Calculated properties

Co substitutional for Mo at the C11b MoSi₂ (211) twin boundary (solute on the Mo site 1.6 Å away from the interface plane, boundary area of 0.85 nm² per solute atom) was studied in DFT-r2SCAN (remark: not checked against measurements), where its energy change on moving the solute from a substitutional site in bulk MoSi₂ to the segregation site equals -0.78 eV.